DFT results

Ti incorporated on the Mo sublattice paired with a S vacancy in 2H-molybdenum disulphide (2H polytype, at the measured lattice, charge -2, atom: Ti with 5 S at 2.37 to 2.39 Å, part of the defect) was studied in PBEsol ΔSCF on r2SCAN geometries (remark: such values missed their lab check, which had only other elements), where its core-level Ti 2p binding-energy shift (relative to Ti on Mo's site at charge -2) equals 0.08 eV.
A Ti atom (bonded to 2 C at 2.12 to 2.17 Å, 1 O at 2.13 Å and 2 Al at 2.78 to 2.92 Å; bonded to the added C; in the electrode's outer plane) at interstitial C (0.5 Å outside the electrode's outer plane) in a stack of monoclinic HfO₂(001) sandwiched between Ti₃AlC(001) electrodes was studied in r2SCAN ΔSCF (remark: atoms' shifts narrowly missed their lab check; one small model of the interface; the stack's own moments are left out), where its core-level Ti 2p binding-energy shift (relative to the same atom without the defect) equals 0.04 eV.
A Ti atom (bonded to 5 N at 2.06 to 2.15 Å and 1 O at 2.15 Å; bonded to the added O; 2.2 Å into the electrode from the electrode's outer plane) at interstitial O (2.3 Å into the electrode from the electrode's outer plane) in a stack of amorphous ZrO₂ capacitor with TiN(001) electrodes and 5.2 excess O atoms per nm² was studied in PBEsol ΔSCF on r2SCAN geometries (remark: atoms' shifts narrowly missed their lab check; one small model of the interface; includes a wider rearrangement of the stack; atoms move off their sites), where its core-level Ti 2p binding-energy shift (relative to the same atom without the defect) equals 0.07 eV, its initial-state part of the Ti 2p shift (relative to the same atom without the defect) equals 0.16 eV and its final-state (screening) part of the Ti 2p shift (relative to the same atom without the defect) equals -0.09 eV.
Within PBEsol ΔSCF on r2SCAN geometries, a Ti atom (bonded to 6 N at 2.08 to 2.37 Å; bonded to the added N; in the electrode's outer plane) at N on O's site (2.4 Å into the amorphous HfO2 from the electrode's outer plane) in a stack of amorphous HfO₂ film with TiN(001) top and bottom electrodes (remark: atoms' shifts narrowly missed their lab check; one small model of the interface; the stack has a lower, rebuilt form; includes a wider rearrangement of the stack) is found to have a core-level Ti 2p binding-energy shift (relative to the same atom without the defect) of -0.08 eV, an initial-state part of the Ti 2p shift (relative to the same atom without the defect) of -0.07 eV and a final-state (screening) part of the Ti 2p shift (relative to the same atom without the defect) of -0.01 eV.
Within r2SCAN ΔSCF, Al incorporated on the Si sublattice paired with Ti incorporated on the Si sublattice in 4H-silicon carbide (4H polytype, charge -1, on the Si site with 4 C at 1.89 to 1.90 Å and the Si site with 4 C at 1.88 to 1.89 Å, atom: Ti with 4 C at 1.97 to 2.02 Å, part of the defect) (remark: such values missed their lab check, which had only other elements) is found to have a core-level Ti 2p binding-energy shift (relative to Ti on Si's site at charge 0) of -0.53 eV, an initial-state part of the Ti 2p shift (relative to Ti on Si's site at charge 0) of -0.54 eV and a final-state (screening) part of the Ti 2p shift (relative to Ti on Si's site at charge 0) of 0.01 eV.